Task: estimate the transition-state theory on optB88-vdW//r2SCAN+rVV10 result for the reaction O-H* + hexyne → O-(hexyne·H)* (hexyne = 3-hexyne) on a-Al$_2$O$_3$ with an OH site density of 7.2 sites/nm² (cell footprint 1.11 nm², gas pressure set to 10 Pa) (remark: r2SCAN+rVV10 missed its lab check on sticking probabilities; a lower path may exist; includes a surface proton's move; one patch of a glass that a learned potential made; the product can fall back, so it assumes a further step that takes 1 s; the slab has a lower form).
Answer: lg(r$_{net}$ / s⁻¹) per site, competing pathways excluded, T = 150 °C -10.3, lg(r$_{net}$ / s⁻¹) per site, competing pathways excluded, T = 250 °C -9.2, lg(r$_{net}$ / s⁻¹) per site, competing pathways excluded, T = 350 °C -10.0 and lg(r$_{net}$ / s⁻¹) per site, competing pathways excluded, T = 450 °C -10.7

Q: What does transition-state theory on r2SCAN+rVV10 give for the reaction AlMe2(OiPr) → AlMe(OiPr)* + Me* (AlMe2(OiPr) = isopropoxodimethylaluminium) at a full inhibitor layer of bis(dimethylamino)dimethylsilane (bound by SiMe2(NMe2)2 → SiC6H17N2* + ½ H2; 1.9 per nm²), less one molecule per cell, on clean Ru(0001) (cell footprint 1.57 nm², gas pressure set to 10 Pa) (remark: not checked against measurements; from a constrained structure, not a true saddle; the product can fall back, so it assumes a further step that takes 1 s; with estimated vibrations)?
A: The lg(r$_{net}$ / s⁻¹) per site, competing pathways excluded, T = 150 °C is 0.3, the lg(r$_{net}$ / s⁻¹) per site, competing pathways excluded, T = 250 °C is 0.3 and the lg(r$_{net}$ / s⁻¹) per site, competing pathways excluded, T = 350 °C is 0.2.

Task: estimate the transition-state theory on r2SCAN+rVV10 result for the reaction [C4H10O3P]H* + Ru(EtCp)2 → [C4H10O3P]Ru(EtCp)* + EtCpH (Ru(EtCp)2 = bis(ethylcyclopentadienyl)ruthenium) at a full inhibitor layer of butylphosphonic acid (bound by BuPO3H2 → PC4H10O3* + ½ H2; 5.4 per nm²), less one molecule per cell, on bare W(110) (1.48 nm² cell, gas at 10 Pa) (remark: not checked against measurements; from a constrained structure, not a true saddle; the final products' energy is unknown; the reference layer relaxed to a lower form; with estimated vibrations).
Answer: lg(r$_{net}$ / s⁻¹) per site, competing pathways excluded, T = 150 °C -61.7, lg(r$_{net}$ / s⁻¹) per site, competing pathways excluded, T = 250 °C -50.3 and lg(r$_{net}$ / s⁻¹) per site, competing pathways excluded, T = 350 °C -42.5

Q: What does transition-state theory on rev-vdW-DF2//r2SCAN+rVV10 give for the reaction O-H* + HfCl4 → O-HfCl3* + HCl at a full inhibitor layer of pivalic acid (bound by tBuCOOH + OH* → C5H9O2* + H2O; 2.8 per nm²) on a-SiO$_2$ with an OH site density of 4.1 sites/nm² (cell footprint 1.45 nm², gas pressure set to 10 Pa) (remark: not checked against measurements; one patch of a glass that a learned potential made; the slab has a lower form; with estimated vibrations)?
A: The lg(r$_{net}$ / s⁻¹) per site, competing pathways excluded, T = 150 °C is 2.3, the lg(r$_{net}$ / s⁻¹) per site, competing pathways excluded, T = 250 °C is 1.7 and the lg(r$_{net}$ / s⁻¹) per site, competing pathways excluded, T = 350 °C is 1.3.

Task: estimate the transition-state theory on r2SCAN+rVV10 result for the reaction O-H* + HfCp(NMe2)3 → O-Hf(C5H5)(NMe2)2* + HNMe2 (HfCp(NMe2)3 = (cyclopentadienyl)tris(dimethylamido)hafnium) at a full inhibitor layer of butylphosphonic acid (bound by BuPO3H2 + OH* → PC4H10O3* + H2O; 3.3 per nm²) on a-HfO$_2$ with an OH site density of 6.7 sites/nm² (cell footprint 1.19 nm², gas pressure set to 10 Pa) (remark: not checked against measurements; from a constrained structure, not a true saddle; one patch of a glass that a learned potential made; the final products' energy is unknown; with estimated vibrations).
Answer: lg(r$_{net}$ / s⁻¹) per site, competing pathways excluded, T = 150 °C -54.4, lg(r$_{net}$ / s⁻¹) per site, competing pathways excluded, T = 250 °C -45.4 and lg(r$_{net}$ / s⁻¹) per site, competing pathways excluded, T = 350 °C -39.2

Q: What does transition-state theory on HSE06-D3(BJ)//r2SCAN+rVV10 give for the reaction [C2H3O2]* + Hf(OiPr)4 → OiPr* + [C2H3O2]Hf(OiPr)3 (Hf(OiPr)4 = tetraisopropoxohafnium) at a full inhibitor layer of acetic acid (bound by AcOH + NH2* → C2H3O2* + NH3; 4.3 per nm²) on a-Si$_3$N$_4$ surface bearing 4.3 NH$_2$ groups and 4.3 NH groups per nm² (cell footprint 1.16 nm², gas pressure set to 10 Pa) (remark: not checked against measurements; crowded by its periodic images; its edge-sharing tetrahedra may be unusually reactive; one patch of a glass that a learned potential made; the slab has a lower form; with estimated vibrations)?
A: The lg(r$_{net}$ / s⁻¹) per site, competing pathways excluded, T = 150 °C is -26.1, the lg(r$_{net}$ / s⁻¹) per site, competing pathways excluded, T = 250 °C is -22.4 and the lg(r$_{net}$ / s⁻¹) per site, competing pathways excluded, T = 350 °C is -19.9.

Q: What does transition-state theory on r2SCAN+rVV10 give for the reaction RuO3(OH)* + H2 → RuHO2(OH)2* on TiN(111), with a full layer of O in the places of the next N, and H on one O in three, carrying the product of O-H* + RuO4 → O* and (RuO4·H)* (cell footprint 0.93 nm², gas pressure set to 10 Pa) (remark: not checked against measurements; a structure isn't fully relaxed; includes a rearrangement of the surface; the adsorbed molecule has a nearly broken bond; the product can fall back, so it assumes a further step that takes 1 s; the reference surface relaxed to a lower form)?
A: The lg(r$_{net}$ / s⁻¹) per site, competing pathways excluded, T = 150 °C is 0.6, the lg(r$_{net}$ / s⁻¹) per site, competing pathways excluded, T = 250 °C is 0.5, the lg(r$_{net}$ / s⁻¹) per site, competing pathways excluded, T = 350 °C is -1.3 and the lg(r$_{net}$ / s⁻¹) per site, competing pathways excluded, T = 450 °C is -2.6.

Q: What does transition-state theory on optB88-vdW//r2SCAN+rVV10 give for the reaction Hf(NMe2)4 → Hf(NMe2)3* + NMe2* (Hf(NMe2)4 = tetrakis(dimethylamido)hafnium) on bare C54-TiSi2(001) (1.57 nm² cell, gas at 10 Pa) (remark: r2SCAN+rVV10 missed its lab check on sticking probabilities; the product can fall back, so it assumes a further step that takes 1 s; the slab has a lower form)?
A: The lg(r$_{net}$ / s⁻¹) per site, competing pathways excluded, T = 150 °C is 2.1, the lg(r$_{net}$ / s⁻¹) per site, competing pathways excluded, T = 250 °C is 1.9, the lg(r$_{net}$ / s⁻¹) per site, competing pathways excluded, T = 350 °C is 1.8 and the lg(r$_{net}$ / s⁻¹) per site, competing pathways excluded, T = 450 °C is 1.7.